Calculated properties

Task: estimate the rev-vdW-DF2 result for the band of the antisymmetric N-C stretch of CH3 bonded to N (mixed with the rock of CH3 bonded to N; 2 modes per cell) at the reacting site after the step O-SiMe3* + SiH(NMe2)3 → O-SiH(NMe2)2* + SiMe3(NMe2) (earlier: SiMe3(NMe2) binds at O-H and loses NMe2 as HNMe2) on α-cristobalite SiO2(101) with 4.9 single silanols per nm² (1.6 nm² cell) (remark: the product may have lower forms).
Answer: average interatomic distance in the bonds that stretch 1.461 Å